Relaxed structures from a DFT study of SiBr3CH3 adsorbed on Si-terminated ZrSi2(021) (axes c < a < b)

They can include metastable forms and reference structures, such as a clean host or a free molecule. Learned potentials proposed many of the starting structures, and made any amorphous part.

A slab (Br3CH3Si37Zr18), relaxed in rev-vdW-DF2 with the first 30 atoms held:
62
Lattice="9.9472 0 0 -3.7619 9.2084 0 0 0 27.5" pbc="T T F"
Si 2.498 0.55 6
Si 4.559 3.619 6
Si 6.621 6.689 6
Si 7.399 1.712 6.352
Si -0.487 4.781 6.352
Si 1.575 7.851 6.352
Zr 9.669 0.187 7.045
Zr 1.783 3.256 7.045
Zr 3.845 6.326 7.045
Zr 4.782 1.242 7.301
Zr 6.844 4.311 7.301
Zr -1.041 7.381 7.301
Si -0.833 2.787 7.993
Si 1.229 5.856 7.993
Si 3.291 8.926 7.993
Si 2.007 0.879 8.345
Si 4.068 3.949 8.345
Si 6.13 7.018 8.345
Si 5.917 2.707 9.291
Si -1.969 5.777 9.291
Si 0.093 8.846 9.291
Si 8.756 0.8 9.642
Si 0.871 3.869 9.642
Si 2.932 6.939 9.642
Zr 3.141 2.345 10.335
Zr 5.202 5.414 10.335
Zr -2.683 8.484 10.335
Zr 6.14 0.33 10.591
Zr 8.202 3.4 10.591
Zr 0.316 6.469 10.591
Si 0.514 1.885 11.289
Si 2.576 4.951 11.278
Si 4.635 8.021 11.292
Si 5.401 3.053 11.659
Si -2.488 6.122 11.658
Si -0.422 9.196 11.659
Si 7.234 1.821 12.589
Si -0.658 4.89 12.595
Si 1.412 7.967 12.595
Si 2.262 2.942 13.009
Si 4.314 6.003 13.006
Si -3.572 9.082 13
Zr 4.564 1.388 13.637
Zr 6.624 4.459 13.635
Zr -1.266 7.531 13.621
Zr -0.394 2.489 13.909
Zr 1.667 5.561 13.866
Zr 3.733 8.633 13.921
Si 1.84 0.991 14.49
Si 3.875 4.081 14.543
Si 5.969 7.126 14.479
Si 6.998 1.984 14.914
Si -0.867 5.052 14.929
Si 1.176 8.099 14.929
H -2.606 8.419 17.004
Br 3.839 8.531 17.423
Br -0.317 2.366 17.513
C -2.793 8.507 18.086
Si 9.39 0.306 18.369
H -2.924 7.502 18.511
H -1.931 8.998 18.561
Br 8.955 0.519 20.537

A slab (Br3CH3Si37Zr18), relaxed in rev-vdW-DF2 with the first 30 atoms held:
62
Lattice="9.9472 0 0 -3.7619 9.2084 0 0 0 27.5" pbc="T T F"
Si 2.498 0.55 6
Si 4.559 3.619 6
Si 6.621 6.689 6
Si 7.399 1.712 6.352
Si -0.487 4.781 6.352
Si 1.575 7.851 6.352
Zr 9.669 0.187 7.045
Zr 1.783 3.256 7.045
Zr 3.845 6.326 7.045
Zr 4.782 1.242 7.301
Zr 6.844 4.311 7.301
Zr -1.041 7.381 7.301
Si -0.833 2.787 7.993
Si 1.229 5.856 7.993
Si 3.291 8.926 7.993
Si 2.007 0.879 8.345
Si 4.068 3.949 8.345
Si 6.13 7.018 8.345
Si 5.917 2.707 9.291
Si -1.969 5.777 9.291
Si 0.093 8.846 9.291
Si 8.756 0.8 9.642
Si 0.871 3.869 9.642
Si 2.932 6.939 9.642
Zr 3.141 2.345 10.335
Zr 5.202 5.414 10.335
Zr -2.683 8.484 10.335
Zr 6.14 0.33 10.591
Zr 8.202 3.4 10.591
Zr 0.316 6.469 10.591
Si 0.515 1.883 11.275
Si 2.577 4.951 11.272
Si 4.637 8.02 11.275
Si 5.39 3.061 11.674
Si -2.497 6.127 11.671
Si -0.431 9.202 11.671
Si 7.221 1.831 12.59
Si -0.667 4.902 12.596
Si 1.396 7.973 12.596
Si 2.256 2.931 13.001
Si 4.325 6.013 13
Si -3.569 9.079 12.986
Zr -1.267 7.533 13.647
Zr 4.564 1.393 13.664
Zr 6.621 4.457 13.666
Zr -0.393 2.493 13.868
Zr 1.67 5.56 13.85
Zr 3.729 8.63 13.868
Si 1.797 0.991 14.523
Si 3.87 4.084 14.5
Si 5.947 7.17 14.523
Si 7.039 1.953 14.928
Si -0.845 5.033 14.935
Si 1.206 8.089 14.936
H 2.847 4.89 17.316
Br 4.231 1.673 17.606
Br 6.327 4.64 17.599
C 3.053 4.736 18.387
Si 4.556 3.669 18.568
H 2.188 4.246 18.857
H 3.228 5.709 18.868
Br 5.044 3.329 20.709

A slab (Br3CH3Si37Zr18), relaxed in rev-vdW-DF2 with the first 30 atoms held:
62
Lattice="9.9472 0 0 -3.7619 9.2084 0 0 0 27.5" pbc="T T F"
Si 2.498 0.55 6
Si 4.559 3.619 6
Si 6.621 6.689 6
Si 7.399 1.712 6.352
Si -0.487 4.781 6.352
Si 1.575 7.851 6.352
Zr 9.669 0.187 7.045
Zr 1.783 3.256 7.045
Zr 3.845 6.326 7.045
Zr 4.782 1.242 7.301
Zr 6.844 4.311 7.301
Zr -1.041 7.381 7.301
Si -0.833 2.787 7.993
Si 1.229 5.856 7.993
Si 3.291 8.926 7.993
Si 2.007 0.879 8.345
Si 4.068 3.949 8.345
Si 6.13 7.018 8.345
Si 5.917 2.707 9.291
Si -1.969 5.777 9.291
Si 0.093 8.846 9.291
Si 8.756 0.8 9.642
Si 0.871 3.869 9.642
Si 2.932 6.939 9.642
Zr 3.141 2.345 10.335
Zr 5.202 5.414 10.335
Zr -2.683 8.484 10.335
Zr 6.14 0.33 10.591
Zr 8.202 3.4 10.591
Zr 0.316 6.469 10.591
Si 0.511 1.881 11.292
Si 2.578 4.954 11.275
Si 4.636 8.019 11.277
Si 5.402 3.059 11.661
Si -2.49 6.123 11.665
Si -0.43 9.195 11.66
Si 7.234 1.83 12.596
Si -0.659 4.889 12.599
Si 1.397 7.97 12.593
Si 2.256 2.956 12.983
Si 4.323 6.003 13.003
Si -3.573 9.068 13.013
Zr 4.553 1.394 13.626
Zr -1.263 7.529 13.635
Zr 6.628 4.458 13.65
Zr -0.388 2.486 13.928
Zr 1.67 5.567 13.867
Zr 3.725 8.626 13.864
Si 1.862 1.008 14.453
Si 3.873 4.074 14.525
Si 5.925 7.135 14.537
Si 6.997 1.952 14.928
Si -0.856 5.052 14.935
Si 1.197 8.107 14.932
H 3.152 2.275 17.048
Br -0.344 2.219 17.455
Br -2.13 8.386 17.809
C 2.967 2.257 18.134
Si 1.429 1.29 18.489
H 2.849 3.291 18.491
H 3.824 1.791 18.64
Br 0.972 1.287 20.664

A slab (Br3CH3Si37Zr18), relaxed in rev-vdW-DF2 with the first 30 atoms held:
62
Lattice="9.9472 0 0 -3.7619 9.2084 0 0 0 27.5" pbc="T T F"
Si 2.498 0.55 6
Si 4.559 3.619 6
Si 6.621 6.689 6
Si 7.399 1.712 6.352
Si -0.487 4.781 6.352
Si 1.575 7.851 6.352
Zr 9.669 0.187 7.045
Zr 1.783 3.256 7.045
Zr 3.845 6.326 7.045
Zr 4.782 1.242 7.301
Zr 6.844 4.311 7.301
Zr -1.041 7.381 7.301
Si -0.833 2.787 7.993
Si 1.229 5.856 7.993
Si 3.291 8.926 7.993
Si 2.007 0.879 8.345
Si 4.068 3.949 8.345
Si 6.13 7.018 8.345
Si 5.917 2.707 9.291
Si -1.969 5.777 9.291
Si 0.093 8.846 9.291
Si 8.756 0.8 9.642
Si 0.871 3.869 9.642
Si 2.932 6.939 9.642
Zr 3.141 2.345 10.335
Zr 5.202 5.414 10.335
Zr -2.683 8.484 10.335
Zr 6.14 0.33 10.591
Zr 8.202 3.4 10.591
Zr 0.316 6.469 10.591
Si 0.514 1.882 11.278
Si 2.573 4.951 11.29
Si 4.637 8.023 11.291
Si 5.398 3.051 11.658
Si -2.484 6.127 11.658
Si -0.422 9.192 11.658
Si 7.229 1.819 12.595
Si -0.65 4.898 12.595
Si 1.412 7.961 12.589
Si 2.254 2.933 13.008
Si 4.313 6.011 13
Si -3.563 9.082 13.007
Zr 4.564 1.389 13.636
Zr 6.62 4.462 13.621
Zr -1.26 7.528 13.636
Zr -0.394 2.492 13.866
Zr 1.671 5.563 13.915
Zr 3.729 8.627 13.916
Si 1.812 1.009 14.544
Si 3.905 4.059 14.485
Si 5.968 7.127 14.483
Si 7.018 1.985 14.929
Si -0.883 5.03 14.929
Si 1.173 8.12 14.914
H 5.276 5.358 16.991
Br 1.792 5.507 17.472
Br 3.839 8.54 17.456
C 5.114 5.473 18.075
Si 3.6 6.497 18.363
H 4.982 4.478 18.526
H 5.99 5.966 18.52
Br 3.212 6.773 20.533

A slab (Br3CH3Si37Zr18), relaxed in rev-vdW-DF2 with the first 30 atoms held:
62
Lattice="9.9472 0 0 -3.7619 9.2084 0 0 0 27.5" pbc="T T F"
Si 2.498 0.55 6
Si 4.559 3.619 6
Si 6.621 6.689 6
Si 7.399 1.712 6.352
Si -0.487 4.781 6.352
Si 1.575 7.851 6.352
Zr 9.669 0.187 7.045
Zr 1.783 3.256 7.045
Zr 3.845 6.326 7.045
Zr 4.782 1.242 7.301
Zr 6.844 4.311 7.301
Zr -1.041 7.381 7.301
Si -0.833 2.787 7.993
Si 1.229 5.856 7.993
Si 3.291 8.926 7.993
Si 2.007 0.879 8.345
Si 4.068 3.949 8.345
Si 6.13 7.018 8.345
Si 5.917 2.707 9.291
Si -1.969 5.777 9.291
Si 0.093 8.846 9.291
Si 8.756 0.8 9.642
Si 0.871 3.869 9.642
Si 2.932 6.939 9.642
Zr 3.141 2.345 10.335
Zr 5.202 5.414 10.335
Zr -2.683 8.484 10.335
Zr 6.14 0.33 10.591
Zr 8.202 3.4 10.591
Zr 0.316 6.469 10.591
Si 0.513 1.88 11.277
Si 2.573 4.951 11.293
Si 4.64 8.023 11.275
Si 5.393 3.056 11.66
Si -2.483 6.128 11.661
Si -0.428 9.192 11.665
Si 7.221 1.831 12.593
Si -0.651 4.899 12.597
Si 1.403 7.959 12.599
Si 2.251 2.929 13.013
Si 4.318 6.026 12.984
Si -3.562 9.072 13.004
Zr 4.561 1.391 13.634
Zr 6.615 4.463 13.626
Zr -1.257 7.527 13.65
Zr -0.398 2.487 13.864
Zr 1.675 5.556 13.93
Zr 3.732 8.636 13.867
Si 1.802 0.997 14.537
Si 3.924 4.076 14.452
Si 5.935 7.143 14.526
Si 7.021 1.968 14.932
Si -0.888 5.021 14.929
Si 1.205 8.123 14.934
H 5.234 5.319 17.041
Br 1.733 5.314 17.443
Br 3.671 2.251 17.817
C 5.045 5.314 18.125
Si 3.494 4.37 18.484
H 4.941 6.352 18.472
H 5.895 4.841 18.64
Br 3.033 4.388 20.658
